Task: estimate the HSE03 result for the Rh-Cd-In compound RhCdIn [Imma, #74].
Answer: K_0 101 GPa